{"compound": "Y2Ir3Zn", "space_group": "R-3m, #166", "system": "manganese at the iridium position, 1 of 12 replaced", "method": "GGA-PBEsol", "substitutional energy [eV]": 0.9}
{"compound": "LiH3NI", "space_group": "P21", "system": "neutral H vacancy (site 3 of 3), 24-atom cell", "method": "PBE0", "remark": "doubtful: differences from other cells or methods may come from unequal k-meshes, smearings or other settings", "highest spin moment of any atom [Bohr magnetons]": 0.641}
{"compound": "RhPd3", "space_group": "I4/mmm", "system": "(100) surface, 3.9 Å film", "method": "GGA-PBEsol", "γ_surf [J m-2]": 2.1}
{"compound": "LuPtP", "space_group": "P-6m2", "system": "(11-20) surface, 8.1 Å film", "method": "HSE", "electron work function [eV]": 4.0}
{"compound": "Ba5Ta4O15", "space_group": "P-3m1", "system": "Hf substituting for Ta (3-fold site), 1 in 4", "method": "LDA", "remark": "doubtful: it includes the strain energy of another functional's geometry", "substitutional energy [eV]": 1.6}
{"compound": "SrCaZrPbO6", "space_group": "R3, #146", "method": "HSE", "C44 [GPa]": 69.35, "max. Γ phonon freq. (computed cell) [cm-1]": 729.2, "Ca2ZrPbO6–Sr2ZrPbO6 mixing energy (R3 endmembers as reference) [meV per atom]": 10.14, "ν (Hill average)": 0.291, "longitudinal sound speed in the polycrystalline material [km/s]": 6.116, "polycrystalline shear wave velocity [km/s]": 3.320}
{"compound": "HfPdNi", "space_group": "I4mm, #107", "system": "(100) slab, 8.2 Å slab", "method": "r²SCAN", "nearest-neighbor distance averaged over all atoms [Å]": 2.595, "slab thickness d between the centres of the outermost atoms [Å]": 6.468, "minimum interatomic distance [Å]": 2.501}
{"compound": "Hf4Se5Te3", "space_group": "Pm", "system": "sheet, 1 layer", "method": "N12-SX", "remark": "doubtful: this k-mesh is coarse for a metal", "conduction band minimum below the vacuum level [eV]": 4.6}
{"compound": "double perovskite Ca2FeOsO6", "space_group": "P21/c, #14", "system": "niobium at the osmium position, 1 of 4 replaced", "method": "GGA-PBEsol", "remark": "doubtful", "total spin moment per cell [Bohr magnetons]": 11, "highest spin moment of any atom [Bohr magnetons]": 3.659}
{"compound": "V14MoIr", "space_group": "P4/mmm, #123", "system": "neutral vanadium-site vacancy (site 5 of 5), 32-atom supercell", "method": "GGA-PBEsol", "density of states N(E) averaged over approximately E_F ± 0.4 eV [states/eV per atom]": 1.265}
{"compound": "RbTlIn2Cl4", "space_group": "P2/m, #10", "method": "HSE", "computed largest gap near E_F [eV]": 3.050, "computed E_LUMO − E_HOMO [eV]": 3.050}
{"compound": "WMo3S4Se4", "space_group": "Imm2, #44", "system": "iron at the molybdenum position (next to 3 S and 3 Se), 1 of 6 replaced", "method": "GGA-PBEsol", "total spin moment per cell [Bohr magnetons]": 2, "highest spin moment of any atom [Bohr magnetons]": 2.030}
{"compound": "Ba2AuCuAs2", "space_group": "P-6m2, #187", "method": "vdW-DF-C09", "remark": "doubtful: it includes the strain energy of another functional's geometry", "ΔE_f [eV atom⁻¹]": -0.9}
{"compound": "Zr2N2O", "space_group": "I4/mmm, #139", "method": "r²SCAN", "volume [Å³ per atom]": 18}
{"compound": "La2PbI2", "space_group": "R-3m, #166", "system": "neutral lanthanum-site vacancy, 35-atom cell, μ_i = μ_i(pure element)", "method": "LDA", "remark": "doubtful: it includes the strain energy of another functional's geometry", "E_form [eV]": 4.4}
{"compound": "Na4SiCN4", "space_group": "C2/m", "method": "HSE12s", "m_e* [mₑ]": 0.56}
{"compound": "BaPo", "space_group": "Fm-3m", "method": "r²SCAN", "computed largest gap near E_F [eV]": 1.828, "computed E_LUMO − E_HOMO [eV]": 1.828}
{"compound": "Ca3LaAu4", "space_group": "Im-3m, #229", "system": "neutral gold-site vacancy, 32-atom cell, μ_i = μ_i(pure element)", "method": "r²SCAN+SOC", "remark": "doubtful: it includes the strain energy of another functional's geometry", "E_form [eV]": 1.5}
{"compound": "LaPtAl", "space_group": "Pnma, #62", "system": "(001) slab, 11.7 Å slab", "method": "GGA-PBEsol", "nearest-neighbor distance averaged over all atoms [Å]": 2.682, "slab thickness d between the centres of the outermost atoms [Å]": 10.74, "minimum interatomic distance [Å]": 2.560}
{"compound": "SnGe4C", "space_group": "Cm, #8", "system": "indium at the germanium position (next to 1 C), doped with 6.25% indium", "method": "LAK", "density of states N(E) averaged over approximately E_F ± 0.4 eV [states/eV per atom]": 0.107}
{"compound": "Zr3NbRu", "space_group": "R3m", "method": "GGA-PBEsol", "volume [Å³ per atom]": 19}
{"compound": "Zr2FePtSb2", "space_group": "I-42d, #122", "system": "manganese at the iron position, 1 of 4 replaced", "method": "r²SCAN+rVV10", "remark": "doubtful", "total spin moment per cell [Bohr magnetons]": 1, "highest spin moment of any atom [Bohr magnetons]": 1.670}
{"compound": "Cu2Al3", "space_group": "P-3m1", "system": "Fe substituting for Al (11-fold site), 1 in 18", "method": "PBEsol+SOC", "density of states N(E) averaged over approximately E_F ± 0.4 eV [states/eV per atom]": 0.309, "total spin moment per cell [Bohr magnetons]": 1.751, "highest spin moment of any atom [Bohr magnetons]": 1.922, "largest single-atom μ_orb (magnitude) [Bohr magnetons]": 0.090}
{"compound": "pyrite-type ruthenium diselenide", "method": "r²SCAN", "computed largest gap near E_F [eV]": 0.493, "computed E_LUMO − E_HOMO [eV]": 0.493, "measured": "band gap 0.9 eV"}